DFT results

Formula	Method	Unscreened plasma energy ħω_pl [eV]	Root-mean-square Fermi velocity [×10⁶ m/s]	Logarithmic moment ω_ln of the Eliashberg function [meV]	Allen–Dynes root-mean-square phonon frequency ω_2 [meV]	Electron-phonon coupling constant λ times mean square phonon energy [meV²]	Energy below which phonons contribute 50% of the EPC constant λ [meV]
MoSi2-type CuHf2	r²SCAN	3.5	0.43	11	13	55	11